Simulation summary

compound & method & remark & reaction threshold energy from thermochemistry at 0 K [eV] \\
\hline
the gas-phase dissociative electron attachment e⁻ + TeMe(SH) → TeMe⁻ + SH & CCSD(T)//ωB97X-D3(BJ) & not checked against measurements & 0.50 \\
electron-impact ion-pair formation from gas-phase NiClBr giving NiBr⁺ and Cl⁻ & PBE0-D3(BJ)//ωB97X-D3(BJ) & not checked against measurements; a ground state's spin is unsure & 9.12 \\